Calculated properties

According to r2SCAN+rVV10, CH4LiO3P [P21/c, monoclinic] has a mean Li on-site force constant of 82 N/m, a mean H on-site force constant of 219 N/m, a mean C on-site force constant of 777 N/m, a mean P on-site force constant of 987 N/m and a mean O on-site force constant of 387 N/m.

At the r2SCAN+SOC level, electrons in Ag2CdSiTeS3 [Cm, monoclinic] shows a peak thermoelectric power factor per relaxation time at 300 K of 1.7 ×10¹⁰ W/(m K² s), a peak thermoelectric power factor per relaxation time at 600 K of 4.8 ×10¹⁰ W/(m K² s) and a peak thermoelectric power factor per relaxation time at 900 K of 9.7 ×10¹⁰ W/(m K² s).

At the r2SCAN+rVV10 and r2SCAN level, BaSe [Pm-3m] shows a frequency ω of the strongest infrared-active mode of 87 cm-1, a maximum IR mode intensity of 489 km/mol, an infrared intensity sum of 489 km/mol and a maximum polar-mode LO frequency ωLO of 171 cm-1. Experimentally, BaSe (Fm-3m) has a zone-centre LO phonon of 156 cm⁻¹.

According to r²SCAN, NdBi2O4I [P4/mmm] (at 300 K) has a phonon thermal conductivity of 5.3 W/(m K), a monoisotopic lattice thermal conductivity of 5.3 W/(m K), a κL at 100 nm grain size of 4.0 W/(m K), a phononic thermal diffusivity of 2.8 mm²/s, an isochoric volumetric heat capacity of 1.87 MJ/(m³ K) and a heat-capacity-weighted anharmonic phonon linewidth as a percentage of frequency of 3.1.